{"compound": "In2Ga2PSb3", "space_group": "Cm", "method": "r2SCAN", "minimum distance from Ga to its nearest neighbors [Å]": 2.374, "distance from gallium to the furthest atom in its first coordination sphere [Å]": 2.687}